compound & symmetry & case & functional & remark & result \\
\hline
Ba₃GeSe₄ & Pm3̄m, No. 221 & - & DFT-r2SCAN & - & atomic volume 34.3 Å^3/atom \\
Ga₂InP₃ & P3m1, No. 156 & - & DFT-HSE06 & - & computed E_g (direct) 1.926 eV \\
CuGeInS₄ & I4̄, No. 82 & +1.2% isotropic strain within the (001) plane & DFT-PBE & doubtful & hole effective mass (harmonic mean over directions) 0.535 m_e \\
ordered Hf₀.₅Zr₀.₅S₂ & C2/m, No. 12 & -0.5% isotropic strain within the (100) plane & PET-OMat-S+D3(BJ) (machine-learned potential) & - & atomic volume 21.5 Å^3/atom \\
CoMo₂ & Fm3̄m, No. 225 & - & DFT-r2SCAN & doubtful: it includes the strain energy of another functional's geometry & formation enthalpy 0.75 eV/atom \\
Al5PAs4 & R3m & -0.5% biaxial strain in the (0001) plane & vdW-DF-cx & - & electron effective mass 0.32 m_e \\
AsBi₅Se₃Te₃ & P3m1, No. 156 & - & DFT (LDA) & - & computed E_g (direct) 0.388 eV \\
TiWN2 & P-6m2 & -1% biaxial strain in the (0001) plane & DFT-PBEsol & doubtful: the average over energy may be far from the value at the Fermi level itself, and can even change the other way & N(E) within ~0.2 eV of E_F 0.438 states/eV per atom \\
S & P3₁21, No. 152 & - & DFT-PBE & doubtful & a-axis length 5.032 Å \\
InGa2AlO6 & R3 & - & PBE0@PBE & - & computed bandgap energy 4.72 eV \\
Bi₂Na & Fd3̄m, No. 227 & - & r2SCAN+D3(BJ) & - & atomic volume 33.6 Å^3/atom \\
SSe₃SnV & P3m1, No. 156 & - & rev-vdW-DF2 & - & ρ_calc 5.395 g/cc; average distance from each atom to its closest neighbor 2.579 Å; a-axis length 3.633 Å; unit cell dimension c 11.81 Å; average distance from the Sn site to its 6 nearest neighbors 2.688 Å \\